Calculated properties

[DFT (r2SCAN)] Cu [No. 225], B-H interstitial pair, 108-site supercell, 3.72 Å apart, sharing 1 host neighbour, B beside 6 Cu, H beside 6 Cu: change in relaxation volume upon pair formation = 0.3 Å³, greatest distance moved by a host atom = 0.23 Å, B Bader charge = -0.25 e, shortest boron-copper distance = 1.92 Å, H Bader charge = -0.29 e, shortest hydrogen-copper distance = 1.77 Å